First-principles data

When CoSi2 (Fm-3m) (cubic fluorite, shear plane (111), shear direction [-1-12], all other σ_ij = 0) is calculated with r²SCAN, the stiffness of the softest long-wavelength acoustic mode at a shear strain of 7% is 37.1 GPa and the stiffness of the softest long-wavelength acoustic mode at a shear strain of 10.5% is 25.8 GPa.
When Ru (P6_3/mmc) (under [2-1-10] uniaxial compressive stress) is calculated with r²SCAN (remark: past the first instability in r2SCAN), the minimum Christoffel stiffness over all directions and polarizations (14% strain in compression) is 19.8 GPa and the minimum Christoffel stiffness over all directions and polarizations (15.3% strain in compression) is -3.1 GPa.
When Al (Fm-3m) (tensile loading in the [211] direction, uniaxial stress state) is calculated with r²SCAN, the stiffness of the softest long-wavelength acoustic mode at a tensile strain of 10% is 13.2 GPa and the stiffness of the softest long-wavelength acoustic mode at a tensile strain of 12.5% is 7.0 GPa.
When TiN (Fm-3m) ((110)[1-10] shear test under a steady hydrostatic tensile preload of 2 GPa, otherwise free to deform, stress and strain zeroed after preloading) is calculated with r²SCAN, the stiffness of the softest long-wavelength acoustic mode at a shear strain of 10.5% is 126.7 GPa.
We ran r²SCAN on NiAl (Pm-3m) (under a constant hydrostatic pressure of 8 GPa, in tension along [100], other stresses relaxed, stress and strain counted from the hydrostatic state) and found that its stiffness of the softest long-wavelength acoustic mode at a tensile strain of 35% is 9.4 GPa and its stiffness of the softest long-wavelength acoustic mode at a tensile strain of 37.5% is -1.3 GPa.
When MoSi2 (I4/mmm) (C11b-type, stress-relaxed [001] tensile test, constant hydrostatic P = 4 GPa, stress and strain referenced to the unstretched crystal at P) is calculated with r²SCAN (remark: past the first instability in r2SCAN), the stiffness of the softest long-wavelength acoustic mode at a tensile strain of 12.5% is 79.3 GPa and the stiffness of the softest long-wavelength acoustic mode at a tensile strain of 15% is 52.7 GPa.
When W (Im-3m) (tensile loading in the [210] direction, uniaxial stress state) is calculated with r²SCAN, the stiffness of the softest long-wavelength acoustic mode at a tensile strain of 12.5% is 17.1 GPa.
We ran r²SCAN on RuAl (Pm-3m) (in shear on (001) along [100], other stresses relaxed) and found that its stiffness of the softest long-wavelength acoustic mode at a shear strain of 14% is 69.7 GPa.
We ran r²SCAN on SiC (P63mc) (4H polytype, in compression along [2-1-10], other stresses relaxed) (remark: past the first instability in r2SCAN) and found that its minimum Christoffel stiffness over all directions and polarizations (18% strain in compression) is -11.1 GPa and its minimum Christoffel stiffness over all directions and polarizations (20% strain in compression) is -31.5 GPa.
We ran PBEsol on Fe (Im-3m) (in tension along [100], other stresses relaxed) and found that its stiffness of the softest long-wavelength acoustic mode at a tensile strain of 16.2% is 13.4 GPa.
We ran r²SCAN on Ge (Fd-3m) (in uniaxial strain normal to (111), lateral lattice held) and found that its stiffness of the softest long-wavelength acoustic mode at a tensile strain of 15% is 19.6 GPa.
When InSb (F-43m) (tensile loading in the [111] direction, uniaxial stress state) is calculated with r²SCAN, the stiffness of the softest long-wavelength acoustic mode at a tensile strain of 15% is 8.5 GPa.